First-principles data

Compound; Space group; System; Theory; Remark; Result
bare Ru(0001); -; "C atom (bonded to H, 2 C and Ru; one of 5 alike) of intact adsorbed (benzene)(1,3-cyclohexadiene)ruthenium, coverage 0.99 per nm²"; r2SCAN on r2SCAN+rVV10 geometries; "partly dissociated, with a bond stretched by over 18%; at best metastable, as a reacted form is lower"; "C Bader charge (ground state) -0.07 e; q_Bader(C) with the core hole (hole charge included) -1.10 e; increase in the adsorbate's Bader electron population with the core hole (an overestimate of the charge transfer) 0.86; max–min spread in initial-state C 1s chemical shifts among like atoms 0.53 eV"
Al; Fm-3m; free-standing 1.38 nm thick (111) film, 6 atomic layers, 300 K, current along [1-21]; PBEsol on rescaled r2SCAN geometries; not checked against measurements; "ballistic electrical conductance per unit width with a rigid -0.2 eV shift of the Fermi level 24.2 G₀/nm; ballistic electrical conductance per unit width with a rigid -0.1 eV shift of the Fermi level 25.3 G₀/nm; ballistic electrical conductance per unit width with a rigid +0.1 eV shift of the Fermi level 24.0 G₀/nm; ballistic electrical conductance per unit width with a rigid +0.2 eV shift of the Fermi level 22.7 G₀/nm"
Zn(C₂H₅)₂/Mo(110); -; -; RPBE//rev-vdW-DF2; "the same calculation in rev-vdW-DF2 missed its lab check; some starts fell apart, so it may be short-lived"; "E_ads (negative if bound) -0.44 eV; formation energy (reference species: Zn(s), CH₄(g), H₂(g)) 3.33 eV"
clean surface of InGaZnO₄ in the amorphous phase; -; "surface Zn atom (bonded to 3 O, and to Cl of the adsorbate; 1.7 Å below the adsorbate-free surface's top heavy atom) beside intact adsorbed SiMe3Cl, coverage 0.86 per nm²"; HSE06 ΔSCF on r2SCAN+rVV10 geometries; "its lab check passed, but had no case like this; one small patch, and a learned potential made the glass; its calibration, in a metal, may not carry over; at best metastable, as a reacted form is lower"; BE(Zn 2p3/2) relative to E_vac of the surface prior to adsorption (single-line experimental calibration) 1027.80 eV
chlorine adatom on hydrogen-terminated silicon (100)-(2×1) with one hydrogen atom on each dimer atom; -; coverage 0.85 per nm²; r2SCAN+rVV10; a bond of the surface opens; minimum Cl-Si distance between adsorbate Cl and surface Si 2.08 Å
Cl/C54-TiSi₂(111) (Si-terminated, 13.2 preadsorbed Si/nm²); -; 1.36 nm² cell; optB88-vdW//rev-vdW-DF2; "the same calculation in rev-vdW-DF2 missed its lab check on clean surfaces; the surface itself rearranges; an adsorbed state may be short-lived; the search may have missed a lower arrangement of the layer"; "E_ads (negative if bound) -3.48 eV; E_ads − E_ads(clean surface), positive if weaker -0.22 eV"
4H-CSi; -; vanadium substitutional on Si, on the quasi-cubic site of Si, net spin 0 μB at charge +1 and 1 μB at charge 0; HISS; such barriers missed their lab check, and real ones can be far lower; "classical barrier to hole trapping by the defect in charge state 0, from configuration-coordinate curves 0.26 eV; nonradiative hole capture barrier in the Marcus approximation, charge state 0 before capture 0.23 eV"
precursor complex in the gas-phase formation of Si(OCH₃)₂(CH₂CH₂CH₃)(OSiF(OSiH₃)₂) and CH₃OH from Si(OCH₃)₃(CH₂CH₂CH₃) and SiF(OH)(OSiH₃)₂; -; "singlet; second reactant: a molecular model of a silanol beside a fluoride; surface modeled: silica"; PW6B95-D3(BJ)//ωB97X-D3(BJ); not checked against measurements; 298 K enthalpy referenced to the isolated reactants -53.0 kJ/mol
amorphous Ga-Zn-O with Ga:Zn = 1:2; -; Ga atom (bonded to 4 O at 1.82 to 1.92 Å), defect-free, quenched sample 1; r2SCAN with semicore states; "such values missed their lab check; a learned potential made the glass"; ⁷¹Ga quadrupolar coupling constant C_Q 17.6 MHz
the reaction CHCHCHCCCHO* + O* → CCHCHCCCHO* + OH* on Ir(211); -; -; r2SCAN+rVV10//rev-vdW-DF2; the same calculation in rev-vdW-DF2 missed its lab check; transition-state energy relative to the separately adsorbed reactants 1.68 eV
low-cristobalite SiO₂(101) with 4.9 single silanol groups per square nanometre; -; "reaction O-SiH3* + H2O2 → O-SiH2(OOH)* + H2 (co-reactant's ligand exchange; following O-H* + SiH3(NiPr2) → O-SiH3* + HNiPr2; the grafted Si is bonded to one O of the surface), 1.63 nm² cell"; transition-state theory on ωB97M-V//r2SCAN+rVV10; "r2SCAN+rVV10 missed its lab check on barriers; a lower path may exist"; "log10 of the gas-surface reaction rate in s⁻¹ per free site at a reactant gas pressure of 1 Torr and 100 °C -10.4; log10 of the gas-surface reaction rate in s⁻¹ per free site at a reactant gas pressure of 1 Torr and 200 °C -8.3; log10 of the gas-surface reaction rate in s⁻¹ per free site at a reactant gas pressure of 1 Torr and 300 °C -6.9; log10 of the gas-surface reaction rate in s⁻¹ per free site at a reactant gas pressure of 1 Torr and 400 °C -5.9; log₁₀ of the first-order rate constant for reaction from the adsorbed state, in s⁻¹, at 100 °C -6.9; log₁₀ of the first-order rate constant for reaction from the adsorbed state, in s⁻¹, at 200 °C -3.1"
bare copper(111); -; reaction Ru(EtCp)(dmpd) → Ru(EtCp)* + dmpd* (Ru(EtCp)(dmpd) = (2,4-dimethylpentadienyl)(ethylcyclopentadienyl)ruthenium), 0.88 nm² cell, gas at 10 Pa; transition-state theory on r2SCAN+rVV10; "this method missed its lab check on sticking probabilities; a higher saddle may lie on the way; a structure isn't fully relaxed; crowded by its periodic images; the saddle covers only part of the step; with estimated vibrations"; "lg(A/s⁻¹) for the forward reaction of the adsorbed reactant, T = 250 °C 12.9; common logarithm of the forward reaction rate coefficient (per second, from the adsorbed state) at 250 °C 0.2"
AlRu; #221; freestanding 2.95 nm thick membrane with (110) surface orientation, made, 14 atomic layers, with 7.9 N atoms/nm² adsorbed in an ordered layer on the top face; r2SCAN meta-GGA; "magnetic here, unlike the bulk, perhaps spuriously; functionals differ widely on its moments"; "largest atomic moment, m_max 0.34 μB; min. on-site moment μ_min (negative if antiparallel to μ_max) -0.02 μB; net total of the atom-resolved magnetic moments (29-atom cell) 0.37 μB"
MoOBr(ads) → MoBr(ads) + O(ads) on Si-terminated tetragonal MoSi₂(112); -; -; r2SCAN+rVV10//rev-vdW-DF2; this method puts whole depositions too far uphill; energy change of the surface reaction, each species adsorbed on its own 0.00 eV
*CF₃C(O)O → *CF₂C(O)O + *F over Rh(211); -; -; RPBE//rev-vdW-DF2; -; forward activation barrier from the adsorbed reactant 1.63 eV
an O vacancy with added 2 Cl near the interface of amorphous SiO2 on amorphous InGaZnO4 (model 2); -; 1.2 Å into the amorphous InGaZnO4 from interface 1; r2SCAN meta-GGA; "one site in one model; one charge is only metastable; includes a wider rearrangement of the stack; the same calculation in HSE06 missed its lab check"; E_t − E_v (+1/0), a-InGaZnO₄ -0.18 eV